Simulation summary

CCSD(T)//ωB97X-D3(BJ) run on Ru(O)H → RuH + O (gas phase) (remark: not checked against measurements; some of this molecule's thresholds have a large triples correction) finished: D_0 = 4.99 eV
ωB97M-V//ωB97X-D3(BJ) run on gas-phase dissociation PH(NHMe)2 → PH(NHMe) + NHMe (remark: not checked against measurements) finished: D_0 = 3.16 eV
PBE0-D3(BJ)//ωB97X-D3(BJ) run on gas-phase dissociation ScCl3(OMe2) → ScCl2(OMe2) + Cl (remark: not checked against measurements) finished: D_0 = 5.15 eV
PBE0-D3(BJ)//ωB97X-D3(BJ) run on dissociation of gaseous Nb(SH)3 into Nb(SH)2 and SH (remark: not checked against measurements; the neutral has a lower form) finished: D_0 = 3.54 eV
r2SCAN-D4//ωB97X-D3(BJ) run on SiF2I2 → SiF2I + I (gas phase) (remark: not checked against measurements) finished: D_0 = 3.08 eV
B2GP-PLYP-D3(BJ)//ωB97X-D3(BJ) run on the gas-phase dissociation CFClBr → CFCl + Br (remark: not checked against measurements) finished: D_0 = 1.91 eV
CCSD(T)//ωB97X-D3(BJ) run on SiF2Br2 → SiF2Br + Br (gas phase) (remark: not checked against measurements) finished: D_0 = 4.09 eV
ωB97M-V//ωB97X-D3(BJ) run on gas-phase dissociation Fe(acac)2 → Fe(acac) + acac, acac: acetylacetonato (remark: not checked against measurements; a ground state's spin is unsure) finished: D_0 = 4.91 eV
CCSD(T)//ωB97X-D3(BJ) run on gas-phase dissociation SiCl(OMe)2 → SiCl(OMe) + OCH3 (remark: not checked against measurements) finished: D_0 = 2.88 eV
ωB97M-V//ωB97X-D3(BJ) run on gas-phase dissociation SnH3(SMe) → SnH2(SMe) + H (remark: not checked against measurements) finished: D_0 = 3.09 eV
PBE0-D3(BJ)//ωB97X-D3(BJ) run on gas-phase dissociation TiCl3(StBu) → TiCl2(StBu) + Cl (remark: not checked against measurements) finished: D_0 = 3.89 eV
r2SCAN-D4//ωB97X-D3(BJ) run on gas-phase dissociation Ir(thd)(CO) → Ir(CO) + thd, thd: 2,2,6,6-tetramethyl-3,5-heptanedionato (remark: not checked against measurements) finished: D_0 = 3.84 eV
r2SCAN-D4//ωB97X-D3(BJ) run on gas-phase dissociation AlMe2(NEt2) → AlMe2 + NEt2 (remark: not checked against measurements) finished: D_0 = 3.72 eV
PBE0-D3(BJ)//ωB97X-D3(BJ) run on the gas-phase dissociation MoF5(OH) → MoF4(OH) + F (remark: not checked against measurements) finished: D_0 = 3.39 eV
PBE0-D3(BJ)//ωB97X-D3(BJ) run on RuF2(CO)2 → RuF(CO)2 + F (gas phase) (remark: not checked against measurements; a ground state's spin is unsure) finished: D_0 = 3.20 eV
r2SCAN-D4//ωB97X-D3(BJ) run on dissociation of gaseous Co(SiH3)(CO)2 into Co(SiH3)(CO) and CO (remark: not checked against measurements; a ground state's spin is unsure) finished: D_0 = 1.32 eV
B2GP-PLYP-D3(BJ)//ωB97X-D3(BJ) run on the gas-phase dissociation Ru(CO)4(PF3) → Ru(CO)4 + PF3 (remark: not checked against measurements) finished: D_0 = 1.58 eV
B2GP-PLYP-D3(BJ)//ωB97X-D3(BJ) run on S3 → S2 + S (gas phase), parent molecule: trisulfur (remark: not checked against measurements) finished: D_0 = 2.50 eV
B2GP-PLYP-D3(BJ)//ωB97X-D3(BJ) run on the gas-phase dissociation TiCpBr3 → TiCpBr2 + Br (remark: not checked against measurements) finished: D_0 = 3.31 eV
B2GP-PLYP-D3(BJ)//ωB97X-D3(BJ) run on dissociation of gaseous Mo(CO)(NO) into Mo(NO) and CO (remark: not checked against measurements; a ground state's spin is unsure; spin-contaminated) finished: D_0 = 1.35 eV
r2SCAN-D4//ωB97X-D3(BJ) run on the gas-phase dissociation TiClI → TiCl + I (remark: not checked against measurements) finished: D_0 = 3.57 eV
PBE0-D3(BJ)//ωB97X-D3(BJ) run on dissociation of gaseous Co(C2H4)2 into Co(C2H4) and C2H4 (remark: not checked against measurements; a ground state's spin is unsure) finished: D_0 = 1.77 eV
PBE0-D3(BJ)//ωB97X-D3(BJ) run on gas-phase dissociation MePO3H2 → CH3PO2OH + H, parent molecule: methylphosphonic acid (remark: not checked against measurements) finished: D_0 = 4.59 eV
ωB97M-V//ωB97X-D3(BJ) run on dissociation of gaseous Si(SiH3)Cl3 into SiCl3 and SiH3 (remark: not checked against measurements) finished: D_0 = 3.36 eV